DFT results

1. CuAgGa$_{2}$ in R3m, #160: r2SCAN mean Bader atomic volume of copper 13.5 Å^3, mean Bader atomic volume of silver 17.3 Å^3, mean Bader atomic volume of gallium 15.3 Å^3
2. C5HF4N in Pnma: r²SCAN+rVV10 mean Bader atomic volume of carbon 7.7 Å^3, mean Bader atomic volume of hydrogen 5.4 Å^3, mean Bader atomic volume of nitrogen 15.0 Å^3, mean Bader atomic volume of fluorine 15.2 Å^3
3. TiCoGa$_{5}$ in P4/mmm, #123: r2SCAN mean Bader atomic volume of titanium 11.0 Å^3, mean Bader atomic volume of cobalt 13.2 Å^3, mean Bader atomic volume of gallium 16.1 Å^3
4. LaCo$_{6}$Si$_{4}$ in P-6m2, #187: r2SCAN mean Bader atomic volume of lanthanum 18.2 Å^3, mean Bader atomic volume of cobalt 12.0 Å^3, mean Bader atomic volume of silicon 12.2 Å^3
5. BaSrMg in I4mm, #107: r2SCAN mean Bader atomic volume of barium 43.2 Å^3, mean Bader atomic volume of strontium 38.8 Å^3, mean Bader atomic volume of magnesium 58.5 Å^3
6. NaPF$_{6}$ (sodium hexafluorophosphate) in Fm-3m, #225: r2SCAN mean Bader atomic volume of sodium 8.2 Å^3, mean Bader atomic volume of phosphorus 2.1 Å^3, mean Bader atomic volume of fluorine 15.4 Å^3
7. NaAu$_{2}$F$_{7}$ in C2/c, #15: r2SCAN mean Bader atomic volume of sodium 8.5 Å^3, mean Bader atomic volume of gold 17.8 Å^3, mean Bader atomic volume of fluorine 15.2 Å^3
8. Cs3Nb2Cl9 in P63/mmc: r²SCAN+rVV10 mean Bader atomic volume of cesium 35.6 Å^3, mean Bader atomic volume of niobium 13.0 Å^3, mean Bader atomic volume of chlorine 30.0 Å^3
9. Ca$_{3}$Mg$_{7}$Ga$_{4}$ in C2/m, #12: r2SCAN mean Bader atomic volume of calcium 16.0 Å^3, mean Bader atomic volume of magnesium 11.6 Å^3, mean Bader atomic volume of gallium 49.2 Å^3
10. Pt$_{2}$AuZn$_{6}$ in C2/m, #12: r2SCAN mean Bader atomic volume of platinum 19.9 Å^3, mean Bader atomic volume of gold 18.5 Å^3, mean Bader atomic volume of zinc 11.9 Å^3
11. Ti$_{2}$VO$_{3}$(PO$_{4}$) in P1, #1: r²SCAN+U mean Bader atomic volume of titanium 8.4 Å^3, mean Bader atomic volume of vanadium 10.7 Å^3, mean Bader atomic volume of phosphorus 2.7 Å^3, mean Bader atomic volume of oxygen 14.4 Å^3
12. Ca$_{8}$Mg$_{2}$Au in C2/m, #12: r2SCAN mean Bader atomic volume of calcium 21.1 Å^3, mean Bader atomic volume of magnesium 74.0 Å^3, mean Bader atomic volume of gold 66.8 Å^3
13. PtF5 in P21/c: r²SCAN+rVV10 mean Bader atomic volume of platinum 11.3 Å^3, mean Bader atomic volume of fluorine 12.8 Å^3
14. Tl$_{2}$GeBr$_{4}$ in C2/m, #12: r²SCAN+rVV10 mean Bader atomic volume of thallium 30.4 Å^3, mean Bader atomic volume of germanium 17.5 Å^3, mean Bader atomic volume of bromine 34.4 Å^3
15. Gd$_{2}$AuGe in Amm2, #38: r2SCAN mean Bader atomic volume of gadolinium 19.1 Å^3, mean Bader atomic volume of gold 30.6 Å^3, mean Bader atomic volume of germanium 28.7 Å^3
16. K$_{2}$CaCeF$_{8}$ in I-4m2, #119: r2SCAN mean Bader atomic volume of potassium 17.4 Å^3, mean Bader atomic volume of calcium 12.2 Å^3, mean Bader atomic volume of cerium 15.1 Å^3, mean Bader atomic volume of fluorine 15.1 Å^3